## pristine iridium (111) substrate, surface Ir atom (bonded to 9 Ir, and to Cl and Mo of the adsorbate; 0.1 Å above the adsorbate-free surface's top heavy atom; one of 2 alike) beside intact adsorbed MoCl5, coverage = 0.98/nm2
PBEsol ΔSCF on r2SCAN+rVV10 geometries results
remark: its lab check passed, but had no case like this; may be in another magnetic state
core-level Ir 4f7/2 binding energy (from the Fermi level, calibrated to one measured line): 60.58 eV
core-level Ir 4f7/2 binding-energy shift (relative to the substrate's own line): -0.23 eV